First-principles data

1. h-InYO₃, (11-20) face: r²SCAN+rVV10 ionization potential 5.99 eV
2. BaScO3 [Pm-3m]: r2SCAN largest atomic moment 0.34 μB, magnetisation 0.16 T, lead of parallel spins over the best other order 22 meV per magnetic atom
3. Zn₁₅MgGe₁₆P₃₂ [I-4, #82]: HSE06 calculated band gap 1.91 eV
4. BaSbO₂Cl [Cmcm, #63]: G₀W₀@r²SCAN calculated band gap by G0W0 4.89 eV